Simulation summary

Within DFT-HSE06, FeCuSb2Te2 (Pmc2_1) (remark: not the ground state) is found to have a largest on-site spin moment of 2.952 Bohr magnetons and a mixing energy relative to CuSbTe and FeSbTe in the Pnma structure of -4.516 meV atom⁻¹.
GdPdBi (F-43m) was studied in DFT-HSE06, where its largest on-site spin moment equals 7.079 Bohr magnetons.